Simulation summary

- Lu2Ni17 in P63/mmc, No. 194: r2SCAN net spin moment 0.47 Bohr magnetons per atom; vs measured: saturation moment per atom 0.263 μB (possible nickel contamination, not corrected)